First-principles data

[r²SCAN+rVV10] BaBi2O6 (barium bismuth oxide) (P-31m, No. 162): K0 = 80 GPa
[r2SCAN] intermetallic EuPtBi (P6_3mc, No. 186): K0 = 56 GPa